{"compound": "polar Pca2₁ orthorhombic Hf0.5Zr0.5O2", "system": "(011) film at -3% biaxial strain, one quasi-random Hf16Zr16O64 cell, single domain, axis 1 the long one and 3 along the polarization as counted from fluorite", "method": "r2SCAN+rVV10", "remark": "not checked against measurements", "C44 [GPa]": 88, "C55 [GPa]": 105, "C66 [GPa]": 150}
{"compound": "polar orthorhombic (Pca21) ZrO2 with N on 3.12% of the anion sites and compensating vacancies on 1.56% of the O sites", "system": "(111) film at -2% biaxial strain, Zr32O61N2 cell, single domain, axis 1 the long one and 3 along the polarization as counted from fluorite", "method": "LDA", "remark": "not checked against measurements", "C44 [GPa]": 82, "C55 [GPa]": 85, "C66 [GPa]": 123}